First-principles data

Calculations on CaBiTi(PO₄)₃ (space group R3c, #161) with r2SCAN yield a volume of 13.3 Å³ per atom. With r2SCAN+rVV10, we obtain for the 237Np Mössbauer spectrum of NpIClF (space group R3m) an isomer shift at Np nuclei (NpAl₂ standard) of 34 mm/s. Calculations on RhIr₂Sn₄ (space group C2/m, #12) with r2SCAN yield a total DOS at the Fermi energy calculated with SOC of 0.39 per eV per atom. With r2SCAN+rVV10, we obtain for TlTmGeCl6 (space group P312) an effective hole mass parallel to the ab plane of 2.1 m0 and a mh* (∥ c) of 2.3 m0. With r2SCAN+rVV10, we obtain for K₂NaGaP₂ (space group Ibam, #72) a shear modulus of 17.8 GPa, an E of 44.2 GPa, a Poisson's ratio σ of 0.24, a mass per unit volume of 2.59 g/cm³, a hydrostatic bulk modulus of 28.4 GPa and a universal elastic anisotropy index of 0.53. Experiment gives K2NaGaP2 (Ibam) a density of 2.521 g/cm³ (orthorhombic, X-ray density). With r2SCAN+rVV10, we obtain for NaPaSe2S (space group Cmcm) an average Na Bader charge of 0.88 e, an average Pa Bader charge of 2.23 e, an average Se Bader charge of -1.00 e and an average S Bader charge of -1.11 e. With r2SCAN+rVV10, we obtain for Cs₃Pm₂SmTe₆ (space group C2/m, #12) a conduction-band density-of-states effective mass of 1.2 m0, a NC (300 K) of 3.3e+19 cm⁻³, a CB1–CB2 separation of 0.27 eV, a hole effective mass of 0.54 m0, a hole density-of-states effective mass of 1.1 m0 and a Nv at 300 K of 2.9e+19 cm⁻³. With r2SCAN, we obtain for SrPt₆Ga₄ (space group P6̄m2, #187) a volume of 16.7 Å³ per atom.